{"formula": "gallium(II) sulfide", "sg": "R3̄m", "case": "point defect W_Ga, 1 in 14", "xc": "mBEEF", "total spin magnetic moment of the cell [μ_B]": 1, "highest spin moment of any atom [μ_B]": 0.675}